First-principles data

According to rev-vdW-DF2, PbTeZr (P4/nmm) has a mass per unit volume of 9.18 g/cc, a formation energy with respect to competing phases of 135 meV per atom and an electronic density of states at the Fermi level N(EF) of 0.31 per eV per atom.

At the DFT-r2SCAN level, Ac3O6Sc (P21/c) shows a mass per unit volume of 8.25 g/cc, a formation energy with respect to competing phases of 116 meV per atom and a cohesive energy (E_coh) of 6.76 eV per atom.

At the DFT-PBEsol level, Ti2GeN (P63/mmc) shows a mass per unit volume of 6.07 g/cc and an electronic density of states at the Fermi level N(EF) of 0.50 per eV per atom.

According to DFT-r2SCAN, cesium tin fluoride (CsSnF3) (R3m) has a mass per unit volume of 4.49 g/cc and a cohesive energy (E_coh) of 3.97 eV per atom.